Calculated properties

Tl2BaS2Se2 in #66 was studied in r²SCAN, where its calculated min. direct gap equals 1.629 eV.

Ga4HgAs4S in #160 was studied in AM05 (remark: doubtful: it includes the strain energy of another functional's geometry), where its enthalpy of formation equals -0.31 eV per atom.

Al7As5Sb2 in #119 was studied in AM05, where its volume per atom equals 24.7 Å^3/atom.

Within LDA, Rb2HSeI in P21/m is found to have an orientationally averaged effective hole mass (harmonic average) of 1.424 mₑ.